DFT results

[vdW-DF-cx] Ca₃MgF₈ (Pm3̄m) (remark: doubtful: the cell and its end members may not have kept one structure): energy relative to the composition-weighted average of CaF₂ and MgF₂ in their Fm3̄m forms = 24.70 meV atom⁻¹
[DFT (r2SCAN)] CaMg₃F₈ (Pm3̄m) (remark: doubtful: the cell and its end members may not have kept one structure): energy relative to the composition-weighted average of CaF₂ and MgF₂ in their Fm3̄m forms = 46.15 meV atom⁻¹